Calculated properties

We ran HSE06 on r2SCAN geometries on an O atom (neighbours Ga at 1.83 Å (which has 4 O), Zn at 1.94 Å (4 O), In at 2.14 Å (5 O); H at 2.25 Å; 2.25 Å from the defect) at interstitial H (charge 0; as H on metal; nearest metals Zn at 1.7 Å, Ga at 2.1 Å, Zn at 2.8 Å, Ga at 3.2 Å and In at 3.4 Å) in amorphous InGaZnO₄ generated with a cooling rate of 3 K/ps (remark: a learned potential made the glass; this form is never the stable one in HSE06) and found that its integrated s spin density within the atom's PAW sphere is 0.010 electrons and its p contribution to the atom's net spin in its projector augmented-wave (PAW) sphere is 0.120 electrons.